Calculated properties

an O vacancy near the interface of Al2O3 on SiO2 on Si(001) (2.2 Å inside a-SiO2, from interface 3, the second interface of SiO2 with Al2O3, site with 1 Al + 1 Si neighbours) was studied in DFT-HSE06 (remark: one site in one model), where its M_tot (spin) for charge state 0 equals 0.00 Bohr magnetons and its shortest Si–Al separation across the vacancy, charge state 0 equals 2.41 angstrom.